Compound	Space group	Case	Theory	Result
CaCr2O4	Fd-3m	spins alternating (001) planes	GGA-PBEsol	magnetic moment 0.00 μB per atom
In3GaSbP3	R3m	-	GW (G₀W₀@PBE)	calculated smallest direct gap 0.555 eV
Sn2GeSiO8	P2/m	-3% biaxial strain in the (001) plane	r2SCAN+D3(BJ)	volume 9.9 Å³ per atom
CsCl-type CsBr	Pm-3m	at 2 GPa	PBEsol+D3	volume 34.2 Å³ per atom